First-principles data

With DFT-r2SCAN, we obtain for the (010) surface of Zn5Ga12O2N14 [Pm] a surface energy of 1.7 J/m². With DFT-HSE06, we obtain for CsPrCoS3 [Cmcm] (remark: 4f levels left out) a calculated least direct gap of 2.45 eV. With DFT-r2SCAN, we obtain for MoVTa2C4 [No. 194] a net moment of 0.0 μB per atom. Calculations on BaSr7Ga4Nb4O24 [P3m1] with PBE0 yield a net moment of 0.0 μB per atom.